Compound	Space group	Case	Theory	Remark	Result
alpha-GaN	-	(Nᵢ–As_N) defect complex, net spin 1 μB at charge +2 and 0 μB at charge +1	r²SCAN + one-dimensional multiphonon theory with HSE06 coupling	it has rearranged away from the named sites; one charge is never the lowest (negative U); the pair isn't bound at some charges; such values missed their lab check badly, and real capture can be far faster	hole capture cross-section σ_p at room temperature via direct multiphonon emission, defect charge q = +1 before capture 3.9e-18 cm²
monoclinic HfO₂	P2₁/c	Niᵢ center, net spin 1 μB at charge +3 and 0 μB at charge +2	HSE06 + one-dimensional multiphonon theory	the host also self-traps holes; the repulsion is overstated; depends on where the coupling is taken; such values missed their lab check badly, and real capture can be far faster	hole capture cross-section σ_p at room temperature via direct multiphonon emission, defect charge q = +2 before capture 2e-21 cm²; hole capture cross-section σ_p at 150 K via direct multiphonon emission, defect charge q = +2 before capture 4.9e-23 cm²; hole capture cross-section σ_p at 450 K via direct multiphonon emission, defect charge q = +2 before capture 1.2e-20 cm²; hole capture coefficient C_p at room temperature by direct multiphonon capture, initial charge state +2 1.3e-14 cm³/s; local Arrhenius activation energy of the cross-section for capturing a hole at charge +2, near 300 K 0.12 eV
4H-SiC	P63mc	As on Si's site next to a vacancy of Si, on the hexagonal site of Si and the quasi-cubic site of Si, net spin 3 μB at charge 0 and 2 μB at charge -1, in a metastable form at charge -1	r²SCAN + one-dimensional multiphonon theory with HSE06 coupling	the same atoms are lower as another defect; the spin is unsure; other routes probably dominate; such values missed their lab check badly, and real capture can be far faster	hole capture cross-section σ_p at room temperature via direct multiphonon emission, defect charge q = -1 before capture 1.1e-20 cm²